First-principles data

PBEsol gives AgCu₂Pd₃ (#164) a second-order elastic constant C33 of 288.3 GPa, a second-order elastic constant C44 of 51.82 GPa, an orientationally averaged unscreened plasma frequency of 6.443 eV, a basal-plane Drude plasma energy ħω_p of 6.805 eV, an intraband plasma frequency ω_p (E ∥ c) of 5.650 eV and an orientationally averaged ρλ figure of merit of 8.441 10⁻¹⁶ Ω m².